First-principles data

- adsorbate-free Si(001)-(2x1), band of the Ge-Si stretch of SiH bonded to two Cl and Ge (mixed with the skeletal bend at SiH bonded to two Cl and Ge; one mode per cell) at the reacting site after the step SiH2Cl2(g) → SiHCl2* + H* (at neighbouring atoms of two dimers in one row (bare Ge and bare Ge)), 2.4 nm² cell: PBEsol (remark: not checked against measurements; the product may have lower forms; rough, from few k-points) infrared intensity per cell, sum of the two in-plane polarizations 5.0 km/mol
- alpha-cristobalite SiO2 (101) surface carrying 4.9 × 10¹⁴ single silanols/cm², band of the O-H stretch of hydrogen-bonded OH bonded to Si (the higher in wavenumber of 2 such; one mode per cell) at the reacting site after the step O-H* + HfCp(NMe2)3 → O-Hf(C5H5)(NMe2)2* + HNMe2, 1.6 nm² cell: r2SCAN+rVV10 (remark: not checked against measurements; the product may have lower forms) out-of-plane IR intensity per cell 17 km/mol